Q: What does PBEsol on HSE06 geometries give for Al(Si)-Au(Si) in diamond cubic Si (charge -1, spin 1/2, about Cs symmetry, nucleus: Si with 3 Si at 2.32 to 2.37 Å and 1 Au at 2.40 Å, with the most spin, mean of 2 alike)?
A: The integrated spin magnetization in the atom's Voronoi volume is 0.141 electrons.

Task: estimate the HSE result for Mg(Si)-H(i) in 4H-SiC (4H polytype, charge 0, spin 1/2, on the quasi-cubic site of Si, about C1 symmetry, nucleus: Si with 4 C at 1.85 to 1.89 Å, 1.85 Å from the atom with the most spin, the lower in isotropic coupling's size of 2 such).
Answer: integrated spin magnetization in the atom's Voronoi volume 0.000 electrons, atomic s spin population ρs (PAW sphere) -0.003 electrons, PAW-sphere p spin population of the atom -0.007 electrons and Nd↑ − Nd↓ in the atom's PAW sphere 0.008 electrons

Task: estimate the DD-PBE0 on HSE06 geometries result for the point defect V(O) in monoclinic HfO2 (charge +1, spin 1/2, on the O site with 3 Hf at a mean 2.08 Å, about C1 symmetry, nucleus: Hf with 6 O at 2.03 to 2.22 Å, 3.44 Å from the atom with the most spin).
Answer: integrated spin magnetization in the atom's Voronoi volume 0.186 electrons